Crystal; Symmetry; Case; Theory; Remark; Result
formation of neutral [Ru(C₂H₃O₂)₂(OH)(H₂O)₃] and H⁺ from the [Ru(C₂H₃O₂)₂(H₂O)₄]⁺ cation in water; -; ligand, in any protonation state: acetate; ωB97M-V/SMD//B3LYP-D4 with no outer waters and a literature proton hydration energy; "this method missed its lab check; the method's mean absolute error on like measurements is 4.1 log units"; "pKa at 25 °C -0.4; standard Gibbs energy of reaction at 25 °C -2.4 kJ/mol"
gas-phase dissociation As(OH)(OiPr)2⁻ (in loosely held pieces) → As(OiPr)2⁻ + OH; -; -; ωB97M-V//ωB97X-D3(BJ); not checked against measurements; dissociation energy at 0 K 3.21 eV
reaction SiH3CH3* → CH3* + SiH3* on Ru/Si-terminated CsCl-type RuSi(110) precovered with 2.1 tmm per nm²; -; 0.97 nm² cell, tmm: trimethylenemethane; r2SCAN+rVV10//rev-vdW-DF2; "the same calculation in rev-vdW-DF2 missed its lab check on clean surfaces' barriers; the surface itself rearranges"; "reverse activation barrier from the separately adsorbed products 1.74 eV; energy of the transition state relative to the gas-phase reactant 0.46 eV; energy of the transition state less that on the clean surface, both relative to the gas 0.86 eV"
amorphous gallium-zinc oxide (1:1 Ga:Zn); -; interstitial H (charge +1); r²SCAN; "not checked against measurements; a learned potential made the glass; without the cell's charged background, about 0.2 eV higher per unit of positive charge; with the core hole its sign may differ; some sites include a lasting rearrangement of the glass"; "initial-state O 1s binding-energy shift (averaged over the O other than a hydroxyl's within 4 Å of the defect, relative to the same atoms without it, mean over 32 sites) 0.10 eV; initial-state O 1s binding-energy shift (averaged over the O other than a hydroxyl's within 4 Å of the defect, relative to the same atoms without it, lowest of 32 sites) -0.18 eV; initial-state O 1s binding-energy shift (averaged over the O other than a hydroxyl's within 4 Å of the defect, relative to the same atoms without it, highest of 32 sites) 0.25 eV"
vapor-phase conversion of Sn(CH₃)₃Cl and Al(CH₃)₃ into Sn(CH₃)₄ and Al(CH₃)₂Cl by exchange of ligands; -; -; ωB97X-D3(BJ); -; "Sn-Cl distance (reacting bond in the first reactant) 2.35 Å; Sn-Cl Mayer bond order (reacting bond in the first reactant) 0.91; Hirshfeld charge on the Sn in the first reactant 0.54 e; Al-C distance (reacting bond in the second reactant) 1.96 Å; Al-C Mayer bond order (reacting bond in the second reactant) 1.05; Hirshfeld charge on the Al in the second reactant 0.59 e"
Mo atom dissolved interstitially in amorphous WO₃; -; EF − E_VBM = Eg/2; HSE06 on r2SCAN geometries; "not checked against measurements; a learned potential made the glass"; most stable charge state 6 e
monoclinic HfO2; P21/c; C on O's site next to Nb on Hf's site, charge 0, spin 1/2, on the O site with 4 Hf at a mean 2.20 Å, about C1 symmetry, nucleus: Hf with 6 O at 2.03 to 2.28 Å and 1 C at 2.26 Å, 2.26 Å from the atom with the most spin; PBEsol on HSE06 geometries; "hardly checked against measurements for such a metal; this charge is never the stable one; the isotropic part lacks core polarization"; "isotropic ¹⁷⁷Hf hyperfine coupling a 26.9 MHz; axial ¹⁷⁷Hf hyperfine coupling b (A∥ = a + 2b) 4.34 MHz"
W(110)-(2×1) with 0.5 ML of O in threefold hollow sites; -; "Mo atom (in F5Mo; bonded to 5 F, and to O of the surface) of reacted MoF6 (split into F5Mo (on O and W) and F (on W)), adsorption density 0.88 nm⁻²"; RPBE ΔSCF on r2SCAN+rVV10 geometries; "not checked against measurements; other products may be lower; less sure for a transition metal in a compound"; core-level Mo 3d5/2 binding-energy shift (relative to Mo bonded to 6 F in gaseous MoF6, after adding the adsorbate-free surface's work function) -7.74 eV
Si(100)-(2×1), with one H on each dimer atom; -; "surface Si atom (bonded to H and 2 Si; level with the adsorbate-free surface's top heavy atom) beside adsorbed atomic Cl, coverage 0.85 per nm²"; HSE06 ΔSCF on r2SCAN+rVV10 geometries; "its lab check passed, but had no case like this; a bond of the surface opens"; "core-level Si 2p3/2 binding energy (from the vacuum level of the adsorbate-free surface, calibrated to one measured line) 104.09 eV; core-level Si 2p3/2 binding-energy shift (relative to the substrate's own line) 0.18 eV"
Al–As bond cleavage in Al(OH)₂(H₂O)-AsH₂ (a cluster model of AlAs) by OH⁻ in aqueous solution; -; 3 more waters included explicitly, 1 mol dm⁻³ etchant, proceeds by hydrolysis; LC-ωPBE-D3(BJ)/SMD//B3LYP-D4; "this method missed its lab check; includes the metal's uptake of water; the metal may hold too few waters"; "Gibbs energy of the reactant complex relative to the separated reactants (25 °C) -57.7 kJ/mol; Gibbs energy of the first transition state relative to the separated reactants (Al-As breaks, 25 °C) -30.0 kJ/mol; Gibbs energy of the intermediate relative to the separated reactants (with the bond broken and no new group other than water on the metal, 25 °C) -47.0 kJ/mol; Gibbs energy of the product complex relative to the separated reactants (25 °C) -122.3 kJ/mol"
free-standing graphene sheet with one C atom on it and a V6 pore (one missing hexagon) whose 6 edge atoms are replaced by N; -; -; HSE06-D3(BJ) on r2SCAN+rVV10 geometries; barely checked against measurements; energy relative to an adatom on the pristine sheet (at its deepest site) -3.06 eV
Fe monomer on bare AlN(101̄0); -; -; r2SCAN+rVV10; -; "distance to the nearest N atom (at its lowest site) 1.94 Å; height above the clean surface's outermost atom (at its lowest site) 1.65 Å; Bader charge (at its lowest site) 0.02 e; magnitude of its Hirshfeld spin moment (at its lowest site) 3.76 μB"